BLYP predicts that Hf₃Ti₅N₈ in P4/mmm, tetragonal (remark: doubtful: it includes the strain energy of another functional's geometry) has a total energy with respect to the Pmmm-ordered phase of 1.750 meV atom⁻¹.
PBE+SOC predicts that Cs₂Pb₂Cl₃Br₃ in P4mm, tetragonal (remark: doubtful: it includes the strain energy of another functional's geometry) has a total energy with respect to the Pmmm-ordered phase of 4.210 meV atom⁻¹.
AM05 gives Ti₂CN in Pmm2, orthorhombic (remark: doubtful: it includes the strain energy of another functional's geometry) a total energy with respect to the Pmmm-ordered phase of -10.69 meV atom⁻¹.
PBE0 gives ScIn2AlN4 in Fmmm (remark: doubtful: it includes the strain energy of another functional's geometry) a total energy with respect to the Pmmm-ordered phase of -30.65 meV atom⁻¹.
PET-OMAD-S (machine-learned potential) gives Ta₂CN in Pmmm, orthorhombic (P4/mmm atomic arrangement) a total energy with respect to the Pmmm-ordered phase of 11.26 meV atom⁻¹.
r²SCAN predicts that CsCdI₂Br in Pmm2, orthorhombic (remark: doubtful: it includes the strain energy of another functional's geometry) has a total energy with respect to the Pmmm-ordered phase of 13.41 meV atom⁻¹.
PET-MAD-S 1.6 (machine-learned potential) gives Sc2In3AlN6 in Fmmm (Fmmm order with 50% unlike pairs) a total energy with respect to the Pmmm-ordered phase of -5.659 meV atom⁻¹.
optB88-vdW predicts that MgAl₃B₈ in Fmmm, orthorhombic (remark: doubtful: it includes the strain energy of another functional's geometry) has a total energy with respect to the Pmmm-ordered phase of 4.877 meV atom⁻¹.